| compound | symmetry | theory | largest atomic moment [μB] | magnetisation [T] | lead of parallel spins over the best other order [meV per magnetic atom] |
|---|---|---|---|---|---|
| hexagonal CaAgUCl$_{6}$ | P-6 | r2SCAN+rVV10 | 2.74 | 0.00 | -3 |